PET-MAD-S 1.6 (machine-learned potential) gives SrPdTe [P-6m2] an elastic stiffness coefficient c44 of 24.27 GPa, a Poisson's ratio (Hill) of 0.288, a v_L (polycrystal) of 3.914 km/s, a polycrystalline shear wave velocity of 2.136 km/s and a θ_D from the mean sound velocity of 236.9 K.

r2SCAN gives hexagonal zinc selenide (+2% axial strain in the [1-100] direction) a lattice parameter a of 4.051 angstrom, a unit-cell parameter c of 6.548 angstrom, a mass density of 5.225 g/cm3, a ⟨d_NN⟩ of 2.457 angstrom, a shortest center-to-vertex distance in the Se coordination polyhedron of 2.457 angstrom and a longest Se bond length in the first coordination shell of 2.471 angstrom. Experimentally, unstrained ZnSe (wurtzite, P63mc) has a = 3.98, c = 6.53 Å and a density of 5.266 g/cm³.